First-principles data

ωB97M-V//ωB97X-D3(BJ) predicts that the gas-phase protolysis Cu(iPr-amd) + (CH3)2NNH2 → Cu(CH3N(CH3)NH) + HiPr-amd (HiPr-amd: N,N'-diisopropylacetamidine, iPr-amd: N,N'-diisopropylacetamidinate) (remark: this method missed its lab check on transition metals' reaction enthalpies) has an enthalpy change from reactants to products at 298 K of 51.6 kJ mol⁻¹, a Gibbs free energy change for the reaction at 100 °C and 1 bar of 47.5 kJ mol⁻¹, a Gibbs free energy change for the reaction at 200 °C and 1 bar of 46.1 kJ mol⁻¹, a Gibbs free energy change for the reaction at 300 °C and 1 bar of 44.7 kJ mol⁻¹ and a Gibbs free energy change for the reaction at 400 °C and 1 bar of 43.3 kJ mol⁻¹.

rev-vdW-DF2 gives the reaction SiCl* → Cl* + Si* on Si-terminated NiSi2(111) precovered with 15.6 Si per nm² (1.15 nm² of surface per periodic cell) (remark: not checked against measurements; the surface itself rearranges) an energy of reaction with all species adsorbed separately of 0.15 eV.

r2SCAN+rVV10//rev-vdW-DF2 gives SiFCH3* on Si-terminated Mo5Si3(110) (remark: the same calculation in rev-vdW-DF2 missed its lab check) a formation energy relative to CH4(g), SiH4(g), HF(g) and H2(g) of -1.95 eV.

TASK predicts that an As dangling bond (backed by two Ga) with Se in place of the As near the interface of Al2O3 on As-terminated GaAs(001) (0.7 Å inside the GaAs from interface 1, where its top As-terminated (001) surface meets Al2O3) (remark: one site in one model; one charge is only metastable; the same calculation in HSE06 missed its lab check) has an ε(+2/0) − E_VBM, GaAs of -0.44 eV.

HSE06 (partly with r2SCAN force constants) + T-matrix and Boltzmann transport predicts that a Fe dopant on a Zn site (FeZn) in ZnInGaO4 (No. 160) (ordered configuration, +1 charge state, 5 unpaired spins, carrier scattering excluded, defect density 1e20 cm⁻³) (remark: the same calculation in r2SCAN missed its lab check on dopants that give free carriers; leaves out scattering by the defect's spin or reorientation; the real, disordered material conducts heat much less well) has an average inverse relaxation time for phonon-defect scattering at 1.5 THz (mass term only) of 0.011 ns⁻¹.

r2SCAN gives an extra F atom in amorphous Ir45Ta55 (in one cell, at the most stable site, with nearby atoms Ta 2.12, Ta 2.13, Ta 2.15, Ta 2.67 Å away) (remark: a learned potential made the glass) a QTAIM charge on F of -0.82 e, a partial atomic volume Ω_F (rough estimate) of 5.9 Å3 and a largest shift in a host atom's position (one tantalum atom) of 0.32 Å.

PBEsol gives the band of the antisymmetric C-H stretch of CH3 bonded to O (2 modes per cell) at the reacting site before the step OMe* → O* + CH3* (earlier: OMe is adsorbed alone) on bare Ru(0001) (1.0 nm² cell) (remark: such values missed their lab check in r2SCAN+rVV10) an intensity-weighted average harmonic wavenumber of 3028 1/cm.

DD-PBE0 on HSE06 geometries predicts that the Ga-Sc pair (GaMg–ScMg) in periclase (MgO) (charge +1, spin 1/2, about C2v symmetry, nucleus: Sc with 6 O at 2.09 to 2.12 Å, part of the defect, 3.07 Å from the atom with the most spin) (remark: not checked against measurements; this charge is never the stable one) has a C_Q(⁴⁵Sc) of -7.42 MHz.

r2SCAN+rVV10 gives the band of the Hf-O stretch of O bonded to Hf and three La (mixed with the La-O stretch of O bonded to Hf and three La; one mode per cell) at the reacting site after the step O-H* + HfCl4 → O-HfCl3* + HCl on hydroxylated hexagonal La2O3(0001) at a coverage of 10.0 OH per nm² (cell covering 1.2 square nanometres) (remark: one of several forms of this termination; the product may have lower forms) a bond length averaged over the stretching bonds of 1.951 Å, a Cartesian force constant of the bonded pair projected onto the bond axis of 15.9 eV/Å² and a participation of the named motion in the band of 56 %.

DD-r2SCAN predicts that a Re dopant on a Mo site (ReMo) in 2H-MoS2 (No. 194) (total spin moment of 0 μB in the +1 charge state and 1 μB in the 0 charge state) (remark: the carrier changes its orbital on the way; from an extrapolated curve; such barriers missed their lab check, and real ones can be far lower) has a classical e⁻ capture barrier (CCD curve crossing, q_initial = +1) of 0.17 eV.

G0W0@ωB97X-D3(BJ)//ωB97X-D3(BJ) gives gaseous Cu(acac)(CNMe) (name: (acetylacetonato)(methyl isocyanide)copper) (remark: not checked against measurements) a binding energy of occupied level 25 counted down from the HOMO, degenerate levels counted once of 25.5 eV, a binding energy of occupied level 26 counted down from the HOMO, degenerate levels counted once of 30.5 eV and a binding energy of occupied level 27 counted down from the HOMO, degenerate levels counted once of 30.5 eV.

B2GP-PLYP-D3(BJ)//ωB97X-D3(BJ) predicts that the gas-phase dissociative electron attachment e⁻ + BMe3(NHMe2) → BMe2(NHMe2) + CH3⁻ (remark: not checked against measurements) has a thermodynamic threshold (T = 0 K) of 4.05 eV.

ωB97M-V/SMD//B3LYP-D4 gives aqueous H2SO5 oxidation of the Si–H bond in the SiGe model cluster SiH(GeH3)2–H (concerted oxidation pathway, 3 extra explicit waters, 1 mol L⁻¹ pre-associated etchant) (remark: this method missed its lab check; the change with temperature is unreliable; B3LYP-D4 and ωB97M-V disagree, so the saddle may be misplaced; probably too high, as this functional overestimates saddles with a long O-O bond) a largest free energy barrier at 80 °C measured from the reactants or any preceding minimum of 148.5 kJ mol⁻¹, a lg(k/s⁻¹) per bond from Eyring theory at 80 °C and c(preassociated etchant) = 1 mol/L of -9.1, a largest free energy barrier at 130 °C measured from the reactants or any preceding minimum of 156.8 kJ mol⁻¹ and a lg(k/s⁻¹) per bond from Eyring theory at 130 °C and c(preassociated etchant) = 1 mol/L of -7.4.

optB88-vdW//rev-vdW-DF2 gives the dissociation of adsorbed MoBr4 into adsorbed MoBr3 and Br on C2H5-precovered Mo(110) (3.6 C2H5 per nm²) (1.12 nm² of surface per periodic cell) (remark: the same calculation in rev-vdW-DF2 missed its lab check on clean surfaces' barriers; the saddle has no imaginary mode on a rigid slab; an earlier saddle may be higher; further bonds break past the saddle) an apparent activation barrier, referenced to the gas-phase reactant of -4.68 eV.

r2SCAN+rVV10 predicts that the reaction 1/2 S2(g) → S(surface) on bare buckled-dimer Ge(100), p(2×2) cell, following sulfur adsorption to 0.8 × 10¹⁴ cm⁻² (simulation cell with a 1.28 nm² cross-section parallel to the surface) (remark: this method missed its lab check on metals) has an integral reaction energy at this coverage, averaged from zero coverage of -1.64 eV.

RPBE ΔSCF on r2SCAN+rVV10 geometries gives a C atom (bonded to 3 H and Si; one of 3 alike) of intact adsorbed SiHMe3 on clean cubic TaN(100) in a distorted geometry (θ = 0.65 nm⁻²) (remark: not checked against measurements; the thin slab distorts; the surface is metastable, as it has a lower form; the slab is probably too thin, so it may be 0.4 eV off; at best metastable, as a reacted form is lower; the hole is probably overscreened in this small cell) a core-level C 1s binding-energy shift (relative to C bonded to 3 H and Si in gaseous SiHMe3, after adding the adsorbate-free surface's work function) of -1.25 eV.